Simulation summary

Si₃CO₈ [P1] was studied in mBJ, where its theoretical energy band gap equals 9.16 eV.
Within LDA, TaNbC₂ [R3̄m] (remark: doubtful: it includes the strain energy of another functional's geometry) is found to have a heat of formation of -0.68 eV per atom.